Calculated properties

- bare RuAl (110) substrate, F atom (bonded to C, and to Ru of the surface) of intact adsorbed CF3, surface coverage 1.00 nm⁻²: r2SCAN ΔSCF on r2SCAN+rVV10 geometries (remark: not checked against measurements; at best metastable, as a reacted form is lower) chemical shift of the fluorine 1s binding energy relative to fluorine bonded to hydrogen in HF vapour, corrected by adding the work function of the adsorbate-free surface -4.10 eV, F 1s XPS shift due to initial-state effects, relative to H-bound F in HF vapor, after adding the work function of the surface without adsorbate 0.76 eV, final-state term of ΔBE(F 1s) vs. F bonded to H in gas-phase HF, after adding the work function Φ of the adsorbate-free surface -4.86 eV
- gaseous WOI, name: iodooxotungsten: ωB97M-V without VV10//ωB97X-D3(BJ) (remark: not checked against measurements) orientationally averaged static electronic polarizability 12.1 Å³
- layered hexagonal phase of GaN containing calcium at 25% and silicon at 25% of the cation sites, constrained to stay flat, stress-free, Ga<sub>24</sub>Ca<sub>12</sub>Si<sub>12</sub>N<sub>48</sub> SQS supercell, one configuration: r2SCAN+rVV10 mean net Bader charge of Ga 1.63 e, mean net Bader charge of Ca 1.45 e, mean net Bader charge of Si 3.09 e, mean net Bader charge of N -1.95 e
- gaseous WO2(OH)(OtBu), name: (tert-butoxo)(hydroxo)dioxotungsten: ωB97M-V//ωB97X-D3(BJ) O 2p contribution to the hole orbital after ionisation without geometry relaxation 97 %, root-mean-square radius of the orbital emptied on vertical ionisation 1.7 Å
- methylated amorphous SiO2 (a model of SiOCH), with 2.8 Si-CH3 and 1.4 OH per nm², (1,3-cyclohexadiene)(p-cymene)ruthenium adsorbed on a full inhibitor layer of acetic acid (bound by AcOH + OH* → C2H3O2* + H2O; 0.7 per nm²), 1.45 nm² cell: transition-state theory on rev-vdW-DF2//r2SCAN+rVV10 (remark: not checked against measurements; one patch of a glass that a learned potential made; the slab may have a lower form; with estimated vibrations) decadic logarithm of the molecular desorption rate constant in s⁻¹ at 150 °C 12.0
- isolated neutral S–Ga atom pair, lowest-lying state found, classical elastic scattering, repulsive part of the interaction, vs. relative kinetic energy: scalar-relativistic ωB97M-V (remark: not checked against measurements) transport cross-section σ<sub>tr</sub> at E = 100 eV 3.22 Å², transport cross-section σ<sub>tr</sub> at E = 300 eV 1.88 Å², transport cross-section σ<sub>tr</sub> at E = 1000 eV 0.982 Å², transport cross-section σ<sub>tr</sub> at E = 3000 eV 0.464 Å²
- freestanding (100)-oriented HfO<sub>2</sub> thin film 2 cation layers thick, cut from the ferroelectric orthorhombic Pca2_1 phase, polar along c, each face carrying 2 × 2 F in place of 2 O per 25 Å²: r2SCAN+rVV10 (remark: not checked against measurements) mean bond length in cation plane 1 from each surface, averaged over both sides 2.085 Å
- CH2NH adsorbed on Cu(111): r2SCAN+rVV10//rev-vdW-DF2 (remark: the same calculation in rev-vdW-DF2 missed its lab check) energy of adsorption (negative = exothermic) -0.92 eV, E<sub>f</sub> [CH<sub>4</sub>(g)/NH<sub>3</sub>(g)/H<sub>2</sub>(g) reference] 1.76 eV
- isolated neutral H–Kr atom pair, lowest-lying state found, classical elastic scattering, repulsive part of the interaction, vs. relative kinetic energy: scalar-relativistic LDA (remark: not checked against measurements) transport cross-section σ<sub>tr</sub> at E = 100 eV 1.01 Å², transport cross-section σ<sub>tr</sub> at E = 300 eV 0.432 Å², transport cross-section σ<sub>tr</sub> at E = 1000 eV 0.146 Å², transport cross-section σ<sub>tr</sub> at E = 3000 eV 0.0465 Å²
- aqueous conversion of [In(H2O)6]³⁺ (octahedral, singlet) to [In(H2O)8]³⁺ (square antiprismatic, singlet), liquid water as the balancing species: PBE0-D3(BJ)/SMD//B3LYP-D4 with no outer waters (remark: not checked against measurements) standard Gibbs free energy change at 25 °C 35.5 kJ/mol
- ZnInGaO<sub>4</sub> in #160, point defect B<sub>Ga</sub>, ordered model, charge q = 0, n<sub>def</sub> = 1×10²⁰ cm⁻³: PBEsol (partly with r2SCAN force constants) + T-matrix and Boltzmann transport (remark: the same calculation in r2SCAN missed its lab check; the real, disordered material conducts heat much less well) phonon thermal conductivity normal to the c-axis at room temperature 20.7 W m-1 K-1, phonon thermal conductivity parallel to the c-axis at room temperature 16.7 W m-1 K-1
- Si, Sn<sub>Si</sub>–v<sub>Si</sub>, M<sub>tot</sub> = 1 μ_B at q = -1, M<sub>tot</sub> = 0 μ_B at q = -2: DD-r2SCAN (remark: it has rearranged away from the named sites; such values missed their lab check) emission FWHM at 0 K for electron capture in charge state -1 0.09 eV, luminescence band width at 0 K for capture of a hole by the defect with charge -2 0.08 eV
- Al(Me-amd)(CH3)2 adsorbed on Ru(10-11), Me-amd: N,N'-dimethylacetamidinate: detailed balance with unit sticking on optB88-vdW//rev-vdW-DF2 (remark: the same calculation in rev-vdW-DF2 missed its lab check on binding energies; some starts fell apart, so it may be short-lived) log10(k<sub>des</sub>/s⁻¹) at 200 °C -8.6, log10(k<sub>des</sub>/s⁻¹) at 300 °C -3.2, log10(k<sub>des</sub>/s⁻¹) at 400 °C 0.6
- added Ag atom in a-Ru<sub>50</sub>Ta<sub>50</sub>, initial guess: largest voids, structure relaxed, mean across sites: PBEsol on r2SCAN geometries (remark: not checked against measurements; a learned potential made the glass; some hops end in hardly any well) solution energy at the transition state of the lowest-barrier hop (bulk Ag reference) 2.76 eV
- N vacancy with added F near the interface of pseudomorphic Al0.25Ga0.75N on GaN(0001), at a depth of 1.6 Å in GaN, measured from interface 1 between its Ga face (0001) and Al<sub>0.25</sub>Ga<sub>0.75</sub>N: HISS (remark: one site in one model; a metastable level in HSE06; the same calculation in HSE06 missed its lab check) thermodynamic charge transition level ε(+2/+1) referenced to the GaN valence band maximum 3.38 eV, thermodynamic charge transition level ε(+1/0) referenced to the GaN valence band maximum 2.94 eV
- gaseous WClBr, name: bromochlorotungsten: PBE0-D3(BJ)//ωB97X-D3(BJ) (remark: a ground state's spin is unsure) ΔE<sub>elec</sub>(triplet − quintet) 0.52 eV
- m-phase HfO<sub>2</sub> (P21/c) containing lanthanum at 6.25% and niobium at 6.25% of all cations, lattice-matched to the polar phase's (001) plane under +2% biaxial strain, own minimum-energy orientation, cation disorder from a single Hf<sub>28</sub>La<sub>2</sub>Nb<sub>2</sub>O<sub>64</sub> SQS: DFT (r2SCAN) (remark: not checked against measurements) direction-averaged clamped-strain static permittivity 20.5, static out-of-plane κ at fixed strain, long and twofold axes in the film plane 23.8, ⟨ε<sub>∞</sub>⟩ 4.64, lowest principal low-frequency permittivity at constant strain, electronic plus ionic 16.3, median principal value of the static relative permittivity tensor, constant strain 20.5, largest principal static ε<sub>r</sub> at constant strain 24.8
- bare NiAl(110), Cl atom (bonded to Ni and 2 Al of the surface) of reacted SiH3Cl (split into SiH3 (on Ni) and Cl (on Al and Ni)), coverage 1.08 per nm²: r2SCAN ΔSCF on r2SCAN+rVV10 geometries (remark: its lab check passed, but had no case like this; other products may be lower) Cl 2p3/2 core-electron binding energy (CEBE) from E<sub>F</sub> on a scale anchored to one measured line 198.75 eV
- amorphous AlOF model, reaction AlCl3* → Al vacancy + AlCl3(g) at a top Al atom (originally bonded to 4 F and 2 O), restructured surface, 1.39 nm² supercell: RPBE//r2SCAN+rVV10 (remark: not checked against measurements; a state may be metastable; one site of one small amorphous model) E<sub>des</sub> of the etch product 1.62 eV
- GaN in P63mc, ordered alloy with Sc on 1 of 2 Ga sites, wurtzite structure, neutral GaScN2 cell of symmetry P3m1, Sc fills whole (0001) planes, in tension along [0001], other stresses relaxed: DFT (r2SCAN) deformation energy ΔE at 1% strain in tension 0.6 meV per atom, deformation energy ΔE at 2.5% strain in tension 3.7 meV per atom, deformation energy ΔE at 5% strain in tension 15.6 meV per atom, deformation energy ΔE at 7.5% strain in tension 36.7 meV per atom, deformation energy ΔE at 10% strain in tension 67.1 meV per atom, deformation energy ΔE at 12.5% strain in tension 105.8 meV per atom
- cyclo[CH(SiI<sub>3</sub>)CHCHCHCH] on Ru/Si-terminated CsCl-type RuSi(110): r2SCAN+rVV10//rev-vdW-DF2 (remark: the same calculation in rev-vdW-DF2 missed its lab check on binding energies) ΔG of adsorption at 200 °C and a pressure of 10 Pa, harmonic adsorbate model -0.11 eV, ΔG of adsorption at 300 °C and a pressure of 10 Pa, harmonic adsorbate model 0.21 eV, ΔG of adsorption at 400 °C and a pressure of 10 Pa, harmonic adsorbate model 0.54 eV
- nitrogen-doped t-ZrO<sub>2</sub> (P42/nmc), anion-site dopant fraction 3.12%, compensating oxygen-vacancy fraction 1.56% of O sites, clamping: polar-phase (111) plane at +2% biaxial strain, orientation: lowest in energy for this phase, cell: Zr<sub>32</sub>O<sub>61</sub>N<sub>2</sub>: DFT (r2SCAN) (remark: not checked against measurements; the tetragonal cell is distorted, and is tetragonal only on average) ⟨ε<sub>∞</sub>⟩ 5.08
- β-Si<sub>3</sub>N<sub>4</sub>, point defect Cr<sub>i</sub>: DFT (r2SCAN) net atomic charge of Cr from Bader analysis, defect charge state +3 1.58 e, net atomic charge of Cr from Bader analysis, defect charge state +2 1.33 e, net atomic charge of Cr from Bader analysis, defect charge state +1 0.90 e
- clean (100) surface of TiN, reaction [C5H4N]* + Ru(chd)(CO)3 → [C5H4N]Ru(chd)(CO)2* + CO (Ru(chd)(CO)3 = tricarbonyl(1,3-cyclohexadiene)ruthenium) at a full inhibitor layer of pyridine (bound by pyridine → C5H4N* + ½ H2; 4.5 per nm²), lateral cell area: 1.78 nm²: rev-vdW-DF2//r2SCAN+rVV10 (remark: not checked against measurements; from a constrained structure, not a true saddle) E<sub>TS</sub> relative to the separated reactants 6.13 eV
- gaseous RuCpEt, name: (cyclopentadienyl)(ethyl)ruthenium: binary-encounter-Bethe (BEB) theory on Hartree-Fock orbitals with an ωB97M-V threshold (remark: not checked against measurements; Hartree-Fock's electronic state may differ from DFT's) maximum total electron ionization cross section σ<sub>max</sub> 22.8 Å², electron ionization (EI) cross-section peak energy 73 eV
- short-circuited Rh(110)/wurtzite Al<sub>0.67</sub>Sc<sub>0.33</sub>N(0001)/Rh(110) capacitor, 8 cation layers thick, ordered alloy with minority cations in zigzag chains, fcc Rh strained to match the film, abrupt interfaces, single domain: PBEsol with a finer k-mesh on r2SCAN+rVV10 geometries (remark: the same calculation in r2SCAN+rVV10 missed its lab check; the electrode is strained by up to 5.0%; includes any change in the interface's bonding) change in electron barrier height on polarisation reversal (pointing away from the electrode minus towards it) 0.83 eV
- monoclinic As<sub>2</sub>Se<sub>3</sub> in #14, point defect Mo<sub>As</sub>, at the 4e position coordinated by 3 Se atoms, mean bond length 2.43 Å, optimal growth conditions for incorporation, with Mo and As chemical potentials of -1.8 and 0 eV referenced to the pure elements: r2SCAN+rVV10 with HSE06 band edges (remark: a lower state may be missing; not checked against measurements) E<sub>f</sub>(q = +2, E<sub>F</sub> = E<sub>VBM</sub>) 1.82 eV, E<sub>f</sub>(q = +1, E<sub>F</sub> = E<sub>VBM</sub>) 2.01 eV, E<sub>f</sub>(q = 0, E<sub>F</sub> = E<sub>VBM</sub>) 2.63 eV, E<sub>f</sub>(q = -1, E<sub>F</sub> = E<sub>VBM</sub>) 4.18 eV, E<sub>f</sub>(q = -2, E<sub>F</sub> = E<sub>VBM</sub>) 6.13 eV, E<sub>f</sub>(q = -3, E<sub>F</sub> = E<sub>VBM</sub>) 8.43 eV
- Mg and Mo co-doped wurtzite AlN (12.5% and 4.17% of cation sites, respectively), stress-free, Al<sub>40</sub>Mg<sub>6</sub>Mo<sub>2</sub>N<sub>48</sub> SQS supercell, one configuration: r2SCAN+rVV10 CN_eff(Al) 3.9, mean bond distance of Al to its bonded neighbours 1.888 Å, CN_eff(Mg) 3.9, mean bond distance of Mg to its bonded neighbours 2.045 Å, CN_eff(Mo) 3.9, mean bond distance of Mo to its bonded neighbours 1.867 Å
- loss of one Cr atom from Cr(OH) to give OH in the gas phase: PBE0-D3(BJ)//ωB97X-D3(BJ) (remark: not checked against measurements) dissociation energy at 0 K 3.47 eV
- process HCl + Si(OH)<sub>3</sub>(OSi(OH)<sub>3</sub>) → SiCl(OH)<sub>3</sub> + Si(OH)<sub>4</sub> in the aqueous phase, un-ionized molecules at 1 M in pure water, without explicit solvation: ωB97M-V/SMD//B3LYP-D4 (remark: checked against only a few measurements) reaction Gibbs energy Δ<sub>r</sub>G at 25 °C 9.8 kJ/mol, ΔE<sub>elec</sub> of reaction 16.4 kJ/mol
- gas-phase ion-pair formation e⁻ + MgCpBr → MgCp⁺ + Br⁻ + e⁻: CCSD(T)//ωB97X-D3(BJ) (remark: not checked against measurements) thermodynamic threshold (T = 0 K) 7.57 eV
- Ta in place of one Ni atom 3.8 Å below the Si-terminated NiSi2(111) surface: rev-vdW-DF2 (remark: a whole plane shifted sideways, so it may depend on the slab's size) height of Ta relative to the top atomic plane of the clean surface -3.56 Å, shift of Ta from its lattice site 0.25 Å, distance between Ta and the closest Si atom 2.51 Å, partial charge on Ta from Bader analysis 0.65 e, largest atomic displacement in the host lattice 0.62 Å